Computed values

Q: What does r2SCAN+rVV10 give for cation-deficient wurtzite GaN with 4.17% of cation sites vacant to compensate Si on 12.5% of cation sites (stress-free, one quasi-random Ga40Si6N48 cell, single domain) (remark: not checked against measurements)?
A: The 33 component of the piezoelectric stress tensor e is 0.82 C/m², the 31 component of the piezoelectric stress tensor e is -0.40 C/m², the 15 component of the piezoelectric stress tensor e is -0.31 C/m² and the clamped-film piezoelectric coefficient e31,f is -0.59 C/m².

Task: estimate the HSE06 hybrid DFT result for Hf0.5Zr0.5O2 (polar orthorhombic, Pca2_1) with Mg on 3.12% of cation sites and O-site vacancies of which 1.56% of O sites are compensating and 3.12% uncompensated (stress-free, one quasi-random Zr16Hf15MgO61 cell, single domain, axis 1 the long one and 3 along the polarization as counted from fluorite) (remark: not checked against measurements).
Answer: 33 component of the piezoelectric stress tensor e -1.02 C/m², 31 component of the piezoelectric stress tensor e -0.93 C/m², 32 component of the piezoelectric stress tensor e -1.05 C/m², 15 component of the piezoelectric stress tensor e -0.02 C/m² and 24 component of the piezoelectric stress tensor e 0.85 C/m²

Task: estimate the r2SCAN meta-GGA result for polar orthorhombic (Pca21) HfO2 with Sc on 6.25% of the cation sites and F on 3.12% of the anion sites (stress-free, one quasi-random Hf30Sc2O62F2 cell, single domain, axis 1 the long one and 3 along the polarization as counted from fluorite) (remark: not checked against measurements).
Answer: 33 component of the piezoelectric stress tensor e -1.19 C/m², 31 component of the piezoelectric stress tensor e -1.80 C/m², 32 component of the piezoelectric stress tensor e -1.43 C/m², 15 component of the piezoelectric stress tensor e -0.31 C/m² and 24 component of the piezoelectric stress tensor e 0.56 C/m²

Q: What does DFT (PBEsol) give for wurtzite ZnO with Si on 2.08% of the cation sites and compensating vacancies on 2.08% of the cation sites (stress-free, one quasi-random Zn46SiO48 cell, single domain) (remark: not checked against measurements)?
A: The 33 component of the piezoelectric stress tensor e is 1.21 C/m², the 31 component of the piezoelectric stress tensor e is -0.64 C/m², the 15 component of the piezoelectric stress tensor e is -0.48 C/m² and the clamped-film piezoelectric coefficient e31,f is -1.23 C/m².

Q: What does DFT (PBEsol) give for polar orthorhombic Hf0.5Zr0.5O2 (space group 29) with cation-site Bi at 12.5% and compensating O vacancies on 3.12% of the O sublattice (stress-free, one quasi-random Hf14Zr14Bi4O62 cell, single domain, axis 1 the long one and 3 along the polarization as counted from fluorite) (remark: not checked against measurements)?
A: The 33 component of the piezoelectric stress tensor e is -1.64 C/m², the 31 component of the piezoelectric stress tensor e is -1.79 C/m², the 32 component of the piezoelectric stress tensor e is -1.84 C/m², the 15 component of the piezoelectric stress tensor e is -0.48 C/m² and the 24 component of the piezoelectric stress tensor e is 0.68 C/m².

Task: estimate the DFT-LDA result for polar orthorhombic (Pca21) HfO2 with Ce on 3.12% of the cation sites (stress-free, one quasi-random Hf31CeO64 cell, single domain, axis 1 the long one and 3 along the polarization as counted from fluorite) (remark: not checked against measurements).
Answer: 33 component of the piezoelectric stress tensor e -1.53 C/m², 31 component of the piezoelectric stress tensor e -1.25 C/m², 32 component of the piezoelectric stress tensor e -1.37 C/m², 15 component of the piezoelectric stress tensor e -0.14 C/m² and 24 component of the piezoelectric stress tensor e 0.71 C/m²

Q: What does HSE06 hybrid DFT give for polar orthorhombic HfO2 (space group 29) with cation-site Sm at 6.25% and compensating O vacancies on 1.56% of the O sublattice (stress-free, one quasi-random Hf30Sm2O63 cell, single domain, axis 1 the long one and 3 along the polarization as counted from fluorite) (remark: not checked against measurements)?
A: The 33 component of the piezoelectric stress tensor e is -1.32 C/m², the 31 component of the piezoelectric stress tensor e is -1.76 C/m², the 32 component of the piezoelectric stress tensor e is -1.42 C/m², the 15 component of the piezoelectric stress tensor e is -0.31 C/m² and the 24 component of the piezoelectric stress tensor e is 0.50 C/m².

Task: estimate the DFT-LDA result for wurtzite-structure ZnO with 66.7% of its cation sites occupied by Mg ((0001) film at +2% biaxial strain, one quasi-random Mg32Zn16O48 cell, single domain) (remark: not checked against measurements).
Answer: 33 component of the piezoelectric stress tensor e 2.41 C/m², 31 component of the piezoelectric stress tensor e -0.71 C/m², 15 component of the piezoelectric stress tensor e -0.35 C/m² and clamped-film piezoelectric coefficient e31,f -3.56 C/m²

Q: What does DFT-LDA give for wurtzite AlN with B on 20.8% of the cation sites (stress-free, one quasi-random Al38B10N48 cell, single domain) (remark: not checked against measurements)?
A: The 33 component of the piezoelectric stress tensor e is 1.34 C/m², the 31 component of the piezoelectric stress tensor e is -0.53 C/m², the 15 component of the piezoelectric stress tensor e is -0.24 C/m² and the clamped-film piezoelectric coefficient e31,f is -0.94 C/m².

Task: estimate the r2SCAN+rVV10 result for Ca and Si co-doped wurtzite AlN (16.7% and 16.7% of cation sites, respectively) ((0001) film at -1% biaxial strain, one quasi-random Al32Ca8Si8N48 cell, single domain) (remark: not checked against measurements; functionals disagree widely).
Answer: 33 component of the piezoelectric stress tensor e 0.83 C/m²

Task: estimate the r2SCAN meta-GGA result for wurtzite GaN with Mg on 16.7% of the cation sites and Ta on 8.33% of the cation sites (stress-free, one quasi-random Ga36Mg8Ta4N48 cell, single domain) (remark: not checked against measurements).
Answer: 33 component of the piezoelectric stress tensor e 0.99 C/m², 31 component of the piezoelectric stress tensor e -0.37 C/m², 15 component of the piezoelectric stress tensor e -0.24 C/m² and clamped-film piezoelectric coefficient e31,f -0.69 C/m²

Task: estimate the r2SCAN meta-GGA result for polar orthorhombic HfO2 (space group 29) with cation-site Mg at 6.25% and compensating O vacancies on 3.12% of the O sublattice ((001) film at 0% biaxial strain, one quasi-random Hf30Mg2O62 cell, single domain, axis 1 the long one and 3 along the polarization as counted from fluorite) (remark: not checked against measurements).
Answer: 33 component of the piezoelectric stress tensor e -0.75 C/m², 31 component of the piezoelectric stress tensor e -1.07 C/m², 32 component of the piezoelectric stress tensor e -1.07 C/m², 15 component of the piezoelectric stress tensor e -0.06 C/m² and 24 component of the piezoelectric stress tensor e 0.62 C/m²

Q: What does r2SCAN+rVV10 give for ZrO2 (polar orthorhombic, No. 29) doped with La and Nb on 6.25% and 6.25% of the cation sites respectively ((001) film at +2% biaxial strain, one quasi-random Zr28La2Nb2O64 cell, single domain, axis 1 the long one and 3 along the polarization as counted from fluorite) (remark: not checked against measurements)?
A: The 33 component of the piezoelectric stress tensor e is -2.68 C/m², the 31 component of the piezoelectric stress tensor e is -3.97 C/m², the 32 component of the piezoelectric stress tensor e is -2.57 C/m², the 15 component of the piezoelectric stress tensor e is -0.65 C/m² and the 24 component of the piezoelectric stress tensor e is 0.57 C/m².

Q: What does DFT-LDA give for vacancy-compensated Al-doped Pca2₁ ZrO2 (Al on 6.25% of cation sites, vacancies on 1.56% of O sites) with the dopants filling adjacent cation planes normal to b in turn (stress-free, Zr30Al2O63 cell, single domain, axis 1 the long one and 3 along the polarization as counted from fluorite) (remark: not checked against measurements)?
A: The 33 component of the piezoelectric stress tensor e is -2.02 C/m², the 31 component of the piezoelectric stress tensor e is -1.14 C/m², the 32 component of the piezoelectric stress tensor e is -1.85 C/m², the 15 component of the piezoelectric stress tensor e is -0.12 C/m² and the 24 component of the piezoelectric stress tensor e is 0.97 C/m².

Task: estimate the DFT (PBEsol) result for polar orthorhombic (Pca21) Hf0.5Zr0.5O2 with Ta on 6.25% of the cation sites and N on 3.12% of the anion sites (stress-free, one quasi-random Hf15Zr15Ta2O62N2 cell, single domain, axis 1 the long one and 3 along the polarization as counted from fluorite) (remark: not checked against measurements).
Answer: 33 component of the piezoelectric stress tensor e -1.33 C/m², 31 component of the piezoelectric stress tensor e -1.67 C/m², 32 component of the piezoelectric stress tensor e -1.59 C/m², 15 component of the piezoelectric stress tensor e -0.31 C/m² and 24 component of the piezoelectric stress tensor e 0.75 C/m²

Q: What does r2SCAN meta-GGA give for cation-deficient wurtzite Al0.67Sc0.33N with 6.25% of cation sites vacant to compensate Ti on 18.8% of cation sites (stress-free, one quasi-random Al20Sc16Ti9N48 cell, single domain) (remark: not checked against measurements)?
A: The 33 component of the piezoelectric stress tensor e is 5.53 C/m², the 31 component of the piezoelectric stress tensor e is -0.89 C/m², the 15 component of the piezoelectric stress tensor e is -0.05 C/m² and the clamped-film piezoelectric coefficient e31,f is -7.48 C/m².